First-principles data

* the gas-phase dissociation Sn(OH)(acac) → Sn(acac) + OH, acac: acetylacetonato: r²SCAN-D4//ωB97X-D3(BJ) (remark: not checked against measurements) bond dissociation energy at 0 K 3.99 eV
* dissociation of AlCl2(NH3) into AlCl(NH3) and Cl in the gas phase: r²SCAN-D4//ωB97X-D3(BJ) (remark: not checked against measurements) bond dissociation energy at 0 K 4.03 eV
* gas-phase dissociation InMe2(NEt2) → InMe(NEt2) + CH3: r²SCAN-D4//ωB97X-D3(BJ) (remark: not checked against measurements) bond dissociation energy at 0 K 2.40 eV
* cleavage of the GaF–OH bond in gas-phase GaF(OH): B2GP-PLYP-D3(BJ)//ωB97X-D3(BJ) (remark: not checked against measurements) bond dissociation energy at 0 K 1.93 eV
* cleavage of the TiCl3–OH bond in gas-phase TiCl3(OH): ωB97M-V//ωB97X-D3(BJ) (remark: not checked against measurements; unsure, as CCSD(T) disagrees) bond dissociation energy at 0 K 4.19 eV
* cleavage of the NbCl4–SiH3 bond in gas-phase Nb(SiH3)Cl4: ωB97M-V//ωB97X-D3(BJ) (remark: not checked against measurements) bond dissociation energy at 0 K 1.37 eV
* dissociation of CH2FCF3 into CF3CHF and H in the gas phase, parent molecule: 1,1,1,2-tetrafluoroethane: CCSD(T)//ωB97X-D3(BJ) (remark: not checked against measurements) bond dissociation energy at 0 K 4.35 eV
* the gas-phase dissociation ZrCl(OMe) → Zr(OMe) + Cl: ωB97M-V//ωB97X-D3(BJ) (remark: not checked against measurements; a ground state's spin is unsure) bond dissociation energy at 0 K 5.08 eV